Within DFT-r2SCAN, PdK₂H₄ in I4/mmm is found to have a crystallographic density Dx of 2.42 g/cc, an E_hull (compound itself excluded from the hull) of -34 meV per atom and an E_coh per atom of 2.52 eV/atom.

Within DFT-PBE, MoSi2 in C222 is found to have a crystallographic density Dx of 6.21 g/cc, an E_hull (compound itself excluded from the hull) of 19 meV per atom, an E_coh per atom of 5.62 eV/atom and a total density of states (TDOS) at EF of 0.026 per eV per atom. Experimentally, MoSi2 (I4/mmm) has a density of 6.2 g/cm³ (ceramic, true density).

Within DFT-r2SCAN, Rb₃SiF₇ in P4/mbm is found to have a crystallographic density Dx of 3.83 g/cc and an E_coh per atom of 4.51 eV/atom.

Sn₃Zn₂CuLa₃ in P6̄2m was studied in DFT-r2SCAN, where its crystallographic density Dx equals 6.83 g/cc, its E_coh per atom equals 3.85 eV/atom and its total density of states (TDOS) at EF equals 0.61 per eV per atom.

Within r2SCAN+U, CoNa₂GeO₄ in Pc is found to have a crystallographic density Dx of 3.75 g/cc and an E_hull (compound itself excluded from the hull) of -14 meV per atom.

MnFePt2Sb2 in P-4m2 was studied in DFT-r2SCAN, where its crystallographic density Dx equals 10.39 g/cc, its E_hull (compound itself excluded from the hull) equals 105 meV per atom, its E_coh per atom equals 4.47 eV/atom and its total density of states (TDOS) at EF equals 0.51 per eV per atom.

Zr3Co3In3H2 in P-62m was studied in DFT-r2SCAN, where its crystallographic density Dx equals 8.12 g/cc, its E_hull (compound itself excluded from the hull) equals 21 meV per atom, its E_coh per atom equals 4.30 eV/atom and its total density of states (TDOS) at EF equals 0.17 per eV per atom.

Within DFT-r2SCAN, Pa₄BiTe₃ in Im3̄m is found to have a crystallographic density Dx of 11.24 g/cc and an E_coh per atom of 4.98 eV/atom.

Within r2SCAN+rVV10, antifluorite Rb2Te in Fm-3m is found to have a crystallographic density Dx of 3.26 g/cc and an E_coh per atom of 2.58 eV/atom. Experiment gives Rb2Te (phase not stated) a density of 3.62 g/cm³ (pycnometric).

Within DFT-PBE, CaTlI₃ in Cmcm is found to have a crystallographic density Dx of 4.99 g/cc, an E_hull (compound itself excluded from the hull) of 14 meV per atom and an E_coh per atom of 2.82 eV/atom.

Within r2SCAN+rVV10, Li2Ba3Cd2S6 in P-3m1 is found to have a crystallographic density Dx of 4.14 g/cc and an E_coh per atom of 4.01 eV/atom.

Within r2SCAN+D4, Al₂Si₃O₈(OH)₂·H₂O in P1 is found to have a crystallographic density Dx of 2.65 g/cc and an E_hull (compound itself excluded from the hull) of 45 meV per atom.

Within DFT-r2SCAN, SrCuSe₂O₆ in C2/c is found to have a crystallographic density Dx of 4.39 g/cc, an E_hull (compound itself excluded from the hull) of -11 meV per atom and an E_coh per atom of 4.22 eV/atom.

Within r2SCAN+rVV10, PdHgCs₂F₆ in I4/mmm is found to have a crystallographic density Dx of 6.10 g/cc and an E_coh per atom of 3.40 eV/atom.

Within r2SCAN+rVV10, MnPTe₃ in R3̄ is found to have a crystallographic density Dx of 5.37 g/cc, an E_hull (compound itself excluded from the hull) of 79 meV per atom and an E_coh per atom of 3.10 eV/atom.

Within DFT-HSE06, Co₂RbF₆ in F4̄3m is found to have a crystallographic density Dx of 4.11 g/cc.

Within DFT-r2SCAN, Al₉Co₂Ce in P6/mmm is found to have a crystallographic density Dx of 4.08 g/cc, an E_coh per atom of 4.20 eV/atom and a total density of states (TDOS) at EF of 0.41 per eV per atom.

Within DFT-r2SCAN, VMo4GeB2 in I4/mcm (no spin) is found to have a crystallographic density Dx of 8.79 g/cc, an E_coh per atom of 5.89 eV/atom and a total density of states (TDOS) at EF of 0.55 per eV per atom.

MnLiO₂ in Pmmn was studied in DFT-r2SCAN, where its crystallographic density Dx equals 4.27 g/cc, its E_hull (compound itself excluded from the hull) equals -29 meV per atom and its E_coh per atom equals 4.82 eV/atom. In experiments on it, the density is 4.2 g/cm³ (orthorhombic).

V₂La₂O₃Se₂ in I4/mmm was studied in DFT-r2SCAN, where its crystallographic density Dx equals 6.29 g/cc, its E_hull (compound itself excluded from the hull) equals -4 meV per atom and its E_coh per atom equals 6.05 eV/atom.

Co₃TaB₂ in R3̄m was studied in DFT-r2SCAN, where its crystallographic density Dx equals 11.02 g/cc, its E_hull (compound itself excluded from the hull) equals 15 meV per atom, its E_coh per atom equals 6.16 eV/atom and its total density of states (TDOS) at EF equals 0.30 per eV per atom.

S₂IF₆B in P1 was studied in r2SCAN+D3, where its crystallographic density Dx equals 2.77 g/cc.

Within r2SCAN+U, Sr2CrRuO6 in Cmc21 is found to have a crystallographic density Dx of 5.68 g/cc and an E_hull (compound itself excluded from the hull) of 31 meV per atom.

Within DFT-PBE, LaNaTe₂ in R3̄m is found to have a crystallographic density Dx of 4.92 g/cc and an E_coh per atom of 3.95 eV/atom.